When monoclinic Al4BGa3N8 (Cm, #8) is calculated with LDA, the computed largest E_g near the Fermi energy is 3.010 eV and the computed gap between the highest occupied and lowest unoccupied levels is 3.010 eV.
We ran SCAN0 on a neutral S-on-Au antisite (site 1 of 2) in Tl2Au4S3 (Pmmn) (36-atom cell) (remark: doubtful) and found that its computed largest E_g near the Fermi energy is 1.424 eV. Experimentally, undoped Tl2Au4S3 (phase not stated) has a band gap of 1.63 eV (direct).